{"formula": "W3Re", "sg": "Immm", "case": "+1.6% uniaxial strain along [010]", "xc": "PET-OMat-S (machine-learned potential)", "strain energy [meV/atom]": 4.672, "tension-positive uniaxial stress [GPa]": 5.823}
{"formula": "ordered AlP0.5As0.5", "sg": "P-4m2, No. 115", "case": "+3.6% shear strain between [100] and [001]", "xc": "LDA", "strain energy [meV/atom]": 5.072, "shearing stress (τ) [GPa]": 2.137}